Simulation summary

compound & symmetry & system & functional & remark & result \\
\hline
As2Bi3Ca3PS2Se & P1, #1 & - & AM05 & - & calculated bandgap 1.06 eV \\
FeAl5 intermetallic & Pmma, #51 & - & LDA & - & calculated bandgap 0.00 eV \\
barium vanadium fluoride (BaV2F12) & P1, #1 & 2D slab, layer count 1 & r²SCAN+rVV10 & - & E_vac − E_VBM 10.40 eV \\
NbV4Fe5 & P4/mmm & (110) surface, 7.9 Å film & r²SCAN & doubtful & WF 4.47 eV \\
barium zinc aluminum silicide (BaZnAlSi2) & I-4m2, #119 & neutral V_Ba defect, 25-atom simulation cell & r²SCAN & - & mean density of states in a window of roughly ±0.4 eV centred on EF 0.272 states/eV per atom \\
zirconium cobalt germanide (Zr2CoGe2) & C2/m, #12 & Hf_Zr defect (15-fold site), x_Hf = 12.5% & r²SCAN & - & mean density of states in a window of roughly ±0.4 eV centred on EF 0.628 states/eV per atom \\
cadmium mercury telluride (CdHg3Te4) & I-42m, #121 & - & r²SCAN & - & shear modulus (VRH average) 13.66 GPa; Hill-averaged Young's modulus 36.80 GPa; elastic modulus C11 50.57 GPa; elastic modulus C12 34.84 GPa; elastic modulus C13 34.90 GPa; elastic modulus C33 50.72 GPa \\
Al3GaP2Sb2 & Cm, #8 & Sn_Sb defect (site 2 of 2), 1 in every 12 substituted & r²SCAN+rVV10+SOC & doubtful & calculated max. energy gap near EF 0.485 eV \\